Computed values

Co4CuAgAl2 in Cmmm, +4.5% biaxial strain in the (001) plane by HISS (remark: doubtful: the run may have ended in a false, metastable or unconverged electronic or spin state) -> net magnetization 0.91 μB/atom
monoclinic CsLiCdO2 (cesium lithium cadmium oxide) in No. 12 by HSE06 hybrid DFT -> electron effective mass m* 0.35 m_e